{"formula": "In5GaTe3Se3", "case": "sheet", "xc": "DFT-LDA", "remark": "doubtful", "EA [eV]": 4.53}
{"formula": "NiCoGeSi", "sg": "P21/m, No. 11", "xc": "r²SCAN", "volume [A^3/atom]": 12.5}
{"formula": "GaIn2Sb3", "sg": "P3m1, No. 156", "case": "neutral interstitial Li (Li_i), 24-atom cell, chemical potentials of the pure elements", "xc": "MACE-MPA-0 (machine-learned potential)", "defect formation energy [eV]": -0.29}
{"formula": "Al2Ga5PAs6", "sg": "R3m, No. 160", "case": "neutral P self-interstitial (P_i), 42-atom cell, chemical potentials of the pure elements", "xc": "revPBE", "remark": "doubtful: it includes the strain energy of another functional's geometry", "defect formation energy [eV]": 3.07}
{"formula": "SnGeSi2O8", "sg": "C2, No. 5", "xc": "HSE", "remark": "doubtful: it includes the strain energy of another functional's geometry", "ΔE_mix vs. C2221 SnSiO4 and C2221 GeSiO4 [meV atom⁻¹]": 1.593}
{"formula": "AlGaNP (11-20) surface", "sg": "R3m, No. 160", "case": "7.1 Å thick film", "xc": "PBE+D3(BJ)", "EA [eV]": 4.30}
{"formula": "SnGe2Si3N8", "sg": "C2, No. 5", "case": "neutral vacancy on the Ge sublattice (VGe), periodic cell with 28 atoms", "xc": "r2SCAN0", "theoretical HOMO-LUMO energy gap ΔE_HL [eV]": 2.814, "total magnetization of the cell [μ_B]": 4, "maximum atom-resolved spin moment [μ_B]": 0.600}
{"formula": "AlInCu2O4", "sg": "C2/m, No. 12", "xc": "GGA-PBE", "ΔH_f [eV atom⁻¹]": -1.51}
{"formula": "MgZn4SSe4", "sg": "R3m", "case": "neutral Se vacancy (site 1 of 4), 30-atom cell, from the pure elements", "xc": "r²SCAN", "defect formation energy [eV]": 3.96}
{"formula": "TaZrCN (11-20) surface", "sg": "P3m1, No. 156", "case": "6.3 Å thick film", "xc": "GGA-PBE", "theoretical VBM–CBM gap [eV]": 0.00}
{"formula": "Zr2N2S", "sg": "P63/mmc, No. 194", "case": "As on the S site (AsS), 25% As doping", "xc": "r²SCAN", "unit-cell edge length a [Å]": 3.610, "c-axis lattice parameter [Å]": 13.13, "mean dopant–neighbour distance over the 12 closest atoms [Å]": 3.157, "ΔV_atom/V_atom [%]": 1.647}
{"formula": "zinc-blende GaP", "sg": "F-43m", "case": "(110) surface, 3.8 Å film", "measured": "electron affinity 3.45 eV (single crystal, (110) face, cleaved surface, approximate preliminary value, photoemission)", "xc": "GGA-PBEsol", "EA [eV]": 3.82}